Computed values

HSE gives an N vacancy with added O near the interface of SiO2 on Si3N4 (1.1 Å into the amorphous SiO2 from interface 1) (remark: one site in one model) a net magnetic moment (spin only) in charge state -1 of 0.00 Bohr magnetons, a shortest bond distance from the O atom, to a neighbouring Si, charge state -1 of 1.611 Å and an intrinsic atomic orbital (IAO) partial charge of O in charge state -1 of -0.92 e.
ωB97M(2)//PBE0-D3(BJ) gives the gas-phase reaction Ru(dmap)3 + H2O → Ru(OH)(dmap)2 + Hdmap (dmap: 1-dimethylamino-2-propoxo) (remark: not checked against measurements) a 298 K reaction enthalpy of 39.7 kJ/mol.
RPBE + defect scattering theory predicts that a Ge substitutional on Mo in trimolybdenum silicide in Pm-3n (remark: not checked against measurements) has a residual resistivity per atomic percent in the dilute limit of 16.9 μΩ cm per at.%.
ωB97M-V without VV10//ωB97X-D3(BJ) predicts that gaseous CdH2 (name: cadmium dihydride) has a permanent dipole moment of 0.00 D.
ωB97M-V/SMD//B3LYP-D4 predicts that HF-assisted hydrolysis of the Si–O bond in the SiO2 cluster model Si(OH)3-OSiH3 in aqueous solution (3 further explicit waters, etchant at 1 mol/L, associative path) (remark: this method missed its lab check; in ωB97M-V/SMD it lies below a neighboring minimum, so is no barrier from that side) has a relative Gibbs energy of TS2 (hydrogen transfer, 25 °C, separated reactants as zero) of 80.8 kJ/mol, a G(TS3, H transfer) − G(isolated reactants) at 25 °C of 82.8 kJ/mol and a Gibbs free energy change at 25 °C on going from the separated reactants to transition state 4 (breaking of the Si-O bond) of 77.8 kJ/mol.
r²SCAN predicts that an In atom (bonded to 6 O; 3.91 Å from the defect) at interstitial H (charge -1; as H on metal; nearest metals In at 1.8 Å, In at 1.9 Å, Ga at 2.8 Å, In at 3.4 Å and Ga at 3.5 Å) in amorphous indium gallium zinc oxide with an atomic ratio of In:Ga:Zn = 2:1:1 (remark: such values missed their lab check, which had only other elements; a learned potential made the glass; usually not the lowest form at this charge) has a C_Q (e²qQ/h) of ¹¹⁵In of 124 MHz and an EFG asymmetry parameter η of 0.65.
r2SCAN+rVV10 predicts that the reaction O-H* + Ta(NtBu)(NEt2)3 → O-Ta(NtBu)(NEt2)2* + HNEt2 (first ligand exchange) on a-InGaZnO4 surface, OH coverage 6.9 nm⁻² (1.16 nm² cell) (remark: this method missed its lab check on barriers; crowded by its periodic images; includes a rearrangement after desorption; one patch of a glass that a learned potential made) has an overall reaction barrier, maximum energy rise from any state to a subsequent state, including product desorption of 0.17 eV.
r2SCAN+rVV10 gives polar orthorhombic (Pca21) ZrO2 with Sn on 12.5% of the cation sites (stress-free, one quasi-random Zr28Sn4O64 cell) a mean BEC of Sn of 4.58 e, a mean BEC of Zr of 5.34 e and a mean BEC of O of -2.62 e.
RPBE on rescaled r2SCAN geometries gives an O interstitial defect in titanium trialuminide in I4/mmm (most stable site, O taken from O2 gas) (remark: not checked against measurements) an E_sol (no ZPE) of -1.74 eV and a dissolution energy with r2SCAN zero-point correction of -1.72 eV.
HSE06-D3//r2SCAN+rVV10 predicts that hexafluoroacetylacetone (enol) adsorbed on bare α-MoO3(010) (coverage 0.77 per nm², intact) (remark: not checked against measurements) has a binding energy to the surface (negative if bound) of -0.37 eV.
HSE predicts that a C vacancy near the interface of SiO2 on 4H-SiC(11-20) (3.8 Å into the 4H-SiC from interface 1, at a site bonded to 4 Si) (remark: one site in one model; a metastable level; this method missed its lab check) has a thermodynamic transition level ε(-1/-2) relative to the valence band maximum of amorphous SiO2 of 5.22 eV and a trap depth below the conduction band of amorphous SiO2, -1/-2 transition of 2.25 eV.
rev-vdW-DF2//r2SCAN+rVV10 predicts that the etch step (*N)2SiF2 + HF(g) + NH3(g) → (*N)SiF3 + *NH + NH3(g) (HF breaking the Si-N back bond, with NH3 as the proton's relay; once the site has reacted with 1 HF; the site also has a dative bond to *NH2) on (0001) face of beta-Si3N4 carrying 6.0 OH and 6.0 NH groups per square nanometer (1.50 nm² cell) (remark: not checked against measurements; a lower adsorbed state, with the proton already passed, may exist; a proton is already shared or passed in the adsorbed state; the surface is metastable, as it has a lower form) has a simultaneous adsorption energy of both reactant molecules (below zero when bound) of -1.73 eV.
r²SCAN predicts that an O atom (bonded to 1 Ga and 2 Zn; 2.76 Å from the defect) at interstitial H (charge -1; as H on metal; nearest metals Zn at 1.7 Å, Zn at 1.7 Å, Zn at 2.8 Å, Ga at 2.8 Å and Zn at 3.1 Å) in a-GaZnO (Ga:Zn = 1:2) (remark: not checked against measurements; a learned potential made the glass; usually not the lowest form at this charge; without the cell's charged background, about 0.2 eV higher per unit of positive charge; with the core hole its sign may differ) has an initial-state chemical shift of the O 1s binding energy from its mean in the defect-free film of -0.55 eV and an initial-state contribution to the O 1s binding energy shift, referenced to the same atom with no defect present of -0.38 eV.
scalar-relativistic CCSD(T) predicts that an isolated neutral Na–V atom pair (lowest electronic state found, head-on collision, by centre-of-mass energy) (remark: not checked against measurements) has an internuclear separation at closest approach for E = 10 eV of 1.404 Å, an internuclear separation at closest approach for E = 30 eV of 1.150 Å, an internuclear separation at closest approach for E = 100 eV of 0.861 Å, an internuclear separation at closest approach for E = 300 eV of 0.606 Å, an internuclear separation at closest approach for E = 1000 eV of 0.4111 Å and an internuclear separation at closest approach for E = 3000 eV of 0.2577 Å.
GGA-PBEsol predicts that a Cl interstitial defect in WAl5 in P6322 (remark: not checked against measurements; may not be converged with the cell's size) has a formation energy above that of the most favorable Cl site, at the Al-rich extreme where the formation energy of a native defect falls to zero of 2.04 eV, a formation energy above that of the most favorable Cl site, at the W-rich extreme where the formation energy of a native defect falls to zero of 1.42 eV and a ΔE_f relative to the most stable Cl site (midpoint chemical potentials) of 1.17 eV.
r2SCAN+rVV10 gives one NH3 molecule in glassy Si4O5N2 (at one cell's bottleneck, in a ring of 6 Si, 1 N and 5 O atoms, centred 1.67 Å from the nearest atom of the undisturbed glass, closest contact H to O 1.78 Å, at the transition state) (remark: a learned potential made the glass) a 7th highest harmonic vibrational wavenumber of the guest in the rigid glass of 870 cm-1, a 8th highest harmonic vibrational wavenumber of the guest in the rigid glass of 780 cm-1, a 9th highest harmonic vibrational wavenumber of the guest in the rigid glass of 500 cm-1, a 10th highest harmonic vibrational wavenumber of the guest in the rigid glass of 400 cm-1 and a 11th highest harmonic vibrational wavenumber of the guest in the rigid glass of 200 cm-1.